Simulation summary

1. dissociative ionization of gas-phase TiCl(OH) by electron impact to give Ti(OH)⁺ + Cl + 2e⁻: B2GP-PLYP-D3(BJ)//ωB97X-D3(BJ) (remark: not checked against measurements) thermochemical reaction threshold ΔE(0 K) 11.69 eV
2. gas-phase dissociative electron attachment e⁻ + Si(vinyl)F → Si(vinyl) + F⁻: B2GP-PLYP-D3(BJ)//ωB97X-D3(BJ) (remark: not checked against measurements) thermochemical reaction threshold ΔE(0 K) 2.91 eV
3. gas-phase dissociative electron attachment e⁻ + EtNH2 → C2H5⁻ + NH2, parent molecule: ethylamine: PBE0-D3(BJ)//ωB97X-D3(BJ) (remark: not checked against measurements) thermochemical reaction threshold ΔE(0 K) 3.87 eV
4. the gas-phase ion-pair formation e⁻ + La(vinyl)Cl2 → La(vinyl)Cl⁺ + Cl⁻ + e⁻: PBE0-D3(BJ)//ωB97X-D3(BJ) (remark: not checked against measurements) thermochemical reaction threshold ΔE(0 K) 7.14 eV
5. dissociative (e,2e) reaction of gas-phase InClI2 leading to neutral InClI and the I⁺ ion: CCSD(T)//ωB97X-D3(BJ) (remark: not checked against measurements) thermochemical reaction threshold ΔE(0 K) 12.82 eV
6. dissociative (e,2e) reaction of gas-phase TaO2H leading to neutral Ta(O)H and the O⁺ ion: CCSD(T)//ωB97X-D3(BJ) (remark: not checked against measurements; a ground state's spin is unsure) thermochemical reaction threshold ΔE(0 K) 20.82 eV
7. gas-phase dissociative ionization e⁻ + Ru(chd) → Ru + chd⁺ + 2 e⁻, chd: 1,3-cyclohexadiene: CCSD(T)//ωB97X-D3(BJ) (remark: not checked against measurements; some of this molecule's thresholds have a large triples correction; an atom's spin-orbit lowering may be too small) thermochemical reaction threshold ΔE(0 K) 10.75 eV
8. the gas-phase dissociative ionization e⁻ + NH2 → NH⁺ + H + 2 e⁻: PBE0-D3(BJ)//ωB97X-D3(BJ) (remark: not checked against measurements; a ground state's spin is unsure) thermochemical reaction threshold ΔE(0 K) 17.60 eV
9. the gas-phase dissociative electron attachment e⁻ + Ni(CO)3(NMe3) → Ni(CO)3⁻ + NMe3: ωB97M-V//ωB97X-D3(BJ) (remark: not checked against measurements) thermochemical reaction threshold ΔE(0 K) -0.20 eV
10. the gas-phase ion-pair formation e⁻ + Co(CO)2 → Co(CO)⁻ + CO⁺ + e⁻: ωB97M-V//ωB97X-D3(BJ) (remark: not checked against measurements; the double hybrid and the other functionals disagree; spin-contaminated) thermochemical reaction threshold ΔE(0 K) 15.19 eV
11. gas-phase DEA reaction SbOBr + e⁻ → SbO + Br⁻: r2SCAN-D4//ωB97X-D3(BJ) (remark: not checked against measurements) thermochemical reaction threshold ΔE(0 K) -0.35 eV
12. dissociative electron ionisation of isolated Mo(CO)(PH3) (products: Mo(CO), PH3⁺, 2 e⁻): B2GP-PLYP-D3(BJ)//ωB97X-D3(BJ) (remark: not checked against measurements; a ground state's spin is unsure; the neutral has a lower form) thermochemical reaction threshold ΔE(0 K) 11.20 eV
13. gas-phase DEA pathway of TiF(OH)3 with TiF(OH)2⁻ as the ionic fragment and OH as the neutral fragment: CCSD(T)//ωB97X-D3(BJ) (remark: not checked against measurements; spin-contaminated) thermochemical reaction threshold ΔE(0 K) 4.18 eV
14. dissociative attachment process e + RuOF2 → F + RuOF⁻ in the gas phase: PBE0-D3(BJ)//ωB97X-D3(BJ) (remark: not checked against measurements; a ground state's spin is unsure) thermochemical reaction threshold ΔE(0 K) 2.04 eV
15. the gas-phase ion-pair formation e⁻ + CH2Cl → CH2⁺ + Cl⁻ + e⁻: r2SCAN-D4//ωB97X-D3(BJ) (remark: not checked against measurements) thermochemical reaction threshold ΔE(0 K) 11.07 eV
16. gas-phase dissociative electron attachment e⁻ + GeMe3I → GeMe3⁻ + I: ωB97M-V//ωB97X-D3(BJ) (remark: not checked against measurements) thermochemical reaction threshold ΔE(0 K) 1.90 eV